Simulation summary

ωB97X-D3(BJ) run on gas-phase silylation reaction Hf(CH3O)4 + Si2H6 → Hf(CH3O)3(SiH3) + SiH3OCH3 finished: d(Hf–Si) of the new bond in the first product = 2.73 Å, first-product Mayer bond order for the newly created Hf–Si bond = 0.85, first product's Hirshfeld charge on hafnium = 0.76 e, length of the newly formed Si–O bond in the second product = 1.65 Å, Si–O Mayer bond order in the second product (new bond) = 1.13, Hirshfeld atomic charge of Si in the second reaction product = 0.38 e